First-principles data

TiZrTe4 in C2/m
functional: mBEEF
density of states N(E) averaged over approximately EF ± 0.2 eV: 0.321 states/eV per atom

NaAsSe2 in R-3m
functional: PET-OMat-S (machine-learned potential)
G_Hill: 23.54 GPa
aggregate Young's modulus Y (VRH): 58.94 GPa
elastic constant C11: 83.42 GPa
elastic constant C12: 23.31 GPa
elastic constant C13: 22.78 GPa
elastic constant C33: 57.18 GPa

GeSn2S5Se in P3m1
functional: rVV10
elastic constant C33: 33.40 GPa
elastic constant C44: 9.16 GPa
νH: 0.278

AgAu2Cu2 in C2/c, -0.75% isotropic strain within the (001) plane
functional: r2SCAN+SOC
density of states N(E) averaged over approximately EF ± 0.2 eV: 0.260 states/eV per atom